Calculated properties

ZrSiO4 (space group I41/amd), Al on Si's site next to F on O's site, in its lowest form at each charge
functional: DD-r2SCAN
remark: the supercell may bias an open shell's anisotropy; not checked against measurements
lowest of the three principal elastic dipole components, charge -1, Fermi level pinned to the VBM (positive = lattice dilation): 10.8 eV
middle of the three eigenvalues of the elastic dipole P, charge state q = -1, Fermi level pinned at the VBM, P > 0 for expansion: 12.8 eV
maximum eigenvalue of the elastic dipole tensor P_ij for q = -1 and E_F = E_VBM (positive = expansive): 19.9 eV